First-principles data

DD-r2SCANH with spin-orbit coupling gives defect chalcopyrite HgGa₂Te₄ a lowest direct band-to-band transition energy minus band gap in DD-r2SCANH of 0.00 eV.

DD-r2SCANH with spin-orbit coupling gives BaGaGeH (P3m1, #156) a lowest direct band-to-band transition energy minus band gap in DD-r2SCANH of 0.00 eV.

DD-r2SCANH with spin-orbit coupling gives ilmenite AgSbO₃ a lowest direct band-to-band transition energy minus band gap in DD-r2SCANH of 0.02 eV.

DD-r2SCANH predicts that K₅(NO₂)(OH)₄ (P1, #1) has a lowest direct band-to-band transition energy minus band gap in DD-r2SCANH of 0.00 eV.

DD-r2SCANH with spin-orbit coupling predicts that LiSrSb (Pnma, #62) has a lowest direct band-to-band transition energy minus band gap in DD-r2SCANH of 0.00 eV.

DD-r2SCANH with spin-orbit coupling predicts that BiInO₃ (R3c, #161) has a lowest direct band-to-band transition energy minus band gap in DD-r2SCANH of 0.18 eV.

DD-r2SCANH with spin-orbit coupling gives Sr₃W₂O₉ (C2/c, #15) a lowest direct band-to-band transition energy minus band gap in DD-r2SCANH of 0.01 eV.

DD-r2SCANH with spin-orbit coupling predicts that zircon-type LaVO₄ has a lowest direct band-to-band transition energy minus band gap in DD-r2SCANH of 0.04 eV.

DD-r2SCANH with spin-orbit coupling gives monoclinic AlNbO₄ a lowest direct band-to-band transition energy minus band gap in DD-r2SCANH of 0.24 eV.

DD-r2SCANH with spin-orbit coupling predicts that PbLa₂S₄ (Cc, #9) has a lowest direct band-to-band transition energy minus band gap in DD-r2SCANH of 0.14 eV.

DD-r2SCANH with spin-orbit coupling predicts that RbBe2F5 (C2) has a lowest direct band-to-band transition energy minus band gap in DD-r2SCANH of 0.03 eV.

DD-r2SCANH with spin-orbit coupling predicts that CaAuAsO₄ (Cmcm, #63) has a lowest direct band-to-band transition energy minus band gap in DD-r2SCANH of 1.04 eV.